Formula, Symmetry, Theory, Result
Sc6TaO12, R-3, DFT (PBEsol), stiffness matrix element C44 69.83 GPa; Poisson's ratio (Hill) 0.322; longitudinal sound speed in the polycrystalline material 7.215 km s⁻¹; isotropic aggregate VS 3.699 km s⁻¹; Debye temperature (elastic) 550.3 K
Cd3Zn2SSe4, R3m, SevenNet-l3i5 (machine-learned potential), stiffness matrix element C44 14.29 GPa; Poisson's ratio (Hill) 0.349; longitudinal sound speed in the polycrystalline material 3.769 km s⁻¹; isotropic aggregate VS 1.813 km s⁻¹; Debye temperature (elastic) 203.3 K
LaYGaZn, F-43m, HSE12, stiffness matrix element C44 53.54 GPa; Poisson's ratio (Hill) 0.224; longitudinal sound speed in the polycrystalline material 4.331 km s⁻¹; isotropic aggregate VS 2.583 km s⁻¹; Debye temperature (elastic) 291.2 K
ordered Li3As0.5Sb0.5, P-6m2, PET-OMat-S (machine-learned potential), stiffness matrix element C44 18.04 GPa; Poisson's ratio (Hill) 0.169; longitudinal sound speed in the polycrystalline material 4.885 km s⁻¹; isotropic aggregate VS 3.084 km s⁻¹; Debye temperature (elastic) 385.8 K
LiSr2NSe, P4/mmm, SevenNet-l3i5 (machine-learned potential), stiffness matrix element C44 25.02 GPa; Poisson's ratio (Hill) 0.242; longitudinal sound speed in the polycrystalline material 4.536 km s⁻¹; isotropic aggregate VS 2.646 km s⁻¹; Debye temperature (elastic) 310.2 K
CdAl4As4Te, R3m, PET-OMat-S (machine-learned potential), stiffness matrix element C44 25.15 GPa; Poisson's ratio (Hill) 0.277; longitudinal sound speed in the polycrystalline material 4.890 km s⁻¹; isotropic aggregate VS 2.717 km s⁻¹; Debye temperature (elastic) 305.7 K
AgHg2GaSe4, I-42m, DFT (PBEsol), stiffness matrix element C44 22.86 GPa; Poisson's ratio (Hill) 0.367; longitudinal sound speed in the polycrystalline material 3.326 km s⁻¹; isotropic aggregate VS 1.525 km s⁻¹; Debye temperature (elastic) 171.4 K
BaAgSn3, I4mm, PET-OMat-S (machine-learned potential), stiffness matrix element C44 17.75 GPa; Poisson's ratio (Hill) 0.355; longitudinal sound speed in the polycrystalline material 3.017 km s⁻¹; isotropic aggregate VS 1.429 km s⁻¹; Debye temperature (elastic) 154.3 K
NaKHgTe, F-43m, DFT (PBEsol), stiffness matrix element C44 8.43 GPa; Poisson's ratio (Hill) 0.295; longitudinal sound speed in the polycrystalline material 2.487 km s⁻¹; isotropic aggregate VS 1.341 km s⁻¹; Debye temperature (elastic) 142.8 K
Ti2NbAl3, P-6m2, MACE-MPA-0 (machine-learned potential), stiffness matrix element C44 83.39 GPa; Poisson's ratio (Hill) 0.344; longitudinal sound speed in the polycrystalline material 6.569 km s⁻¹; isotropic aggregate VS 3.207 km s⁻¹; Debye temperature (elastic) 419.0 K
SrZn2GaGe, I4mm, PET-OMAD-S (machine-learned potential), stiffness matrix element C44 43.74 GPa; Poisson's ratio (Hill) 0.235; longitudinal sound speed in the polycrystalline material 4.210 km s⁻¹; isotropic aggregate VS 2.477 km s⁻¹; Debye temperature (elastic) 303.4 K
Ti2Zn2NiCuAl2, P-4m2, SevenNet-l3i5 (machine-learned potential), stiffness matrix element C44 43.65 GPa; Poisson's ratio (Hill) 0.408; longitudinal sound speed in the polycrystalline material 5.024 km s⁻¹; isotropic aggregate VS 1.979 km s⁻¹; Debye temperature (elastic) 276.2 K
ordered RhZn0.5Mg0.5, P4/mmm, MACE-MPA-0 (machine-learned potential), stiffness matrix element C44 85.34 GPa; Poisson's ratio (Hill) 0.274; longitudinal sound speed in the polycrystalline material 5.072 km s⁻¹; isotropic aggregate VS 2.831 km s⁻¹; Debye temperature (elastic) 383.6 K
Ga4In2As5Sb, P3m1, DFT (PBEsol), "stiffness matrix element C44 24.26 GPa; Poisson's ratio (Hill) 0.285; hardness (Vickers, empirical estimate) 4.436 GPa; longitudinal sound speed in the polycrystalline material 4.226 km s⁻¹; isotropic aggregate VS 2.318 km s⁻¹; Debye temperature (elastic) 261.6 K"
Mg2PtSn, P4/mmm, PET-MAD-S 1.6 (machine-learned potential), stiffness matrix element C44 14.36 GPa; Poisson's ratio (Hill) 0.363; longitudinal sound speed in the polycrystalline material 3.315 km s⁻¹; isotropic aggregate VS 1.536 km s⁻¹; Debye temperature (elastic) 192.3 K
TaTiMo3, I4mm, EAM (force field), stiffness matrix element C44 101.4 GPa; Poisson's ratio (Hill) 0.307; longitudinal sound speed in the polycrystalline material 5.633 km s⁻¹; isotropic aggregate VS 2.972 km s⁻¹; Debye temperature (elastic) 389.9 K